First-principles data

With r²SCANh, we obtain for hexagonal Dy₃CuSiS₇ [P6₃] an E_form of -1.8 eV atom⁻¹. Calculations on AuP [Imma] with r²SCAN+rVV10 yield an E_form of -0.1 eV atom⁻¹. With r²SCAN+U, we obtain for CoRuO2(BO3) [P21/c] an E_form of -1.6 eV atom⁻¹. With r²SCAN+U, we obtain for triclinic copper manganese tungsten oxide (CuMn₂WO₆) [P1] an E_form of -1.8 eV atom⁻¹. With r2SCAN meta-GGA, we obtain for monoclinic Ba₂TiSiP₄ [C2/c] an E_form of -1.0 eV atom⁻¹. With r2SCAN meta-GGA, we obtain for tetragonal La₆CoIn₂ intermetallic [I4/mmm] an E_form of -0.4 eV atom⁻¹. With r2SCAN meta-GGA, we obtain for trigonal scandium gallium nitride (ScGaN₂) [P3m1] an E_form of -1.2 eV atom⁻¹. Calculations on monoclinic Sb₄Se₅S [P2₁/m] with r²SCAN+rVV10 yield an E_form of -0.3 eV atom⁻¹.